m-hafnium dioxide, Ti_{Hf}-Vac_{O} associate, 4-coordinate O site, mean O–Hf bond length 2.20 Å, spin-only moments 1 μB (charge -1) and 2 μB (charge -2) / HSE06 hybrid DFT (remark: such energies were too low in their lab check) / vertical photoionization energy (electron release from charge -2) 1.35 eV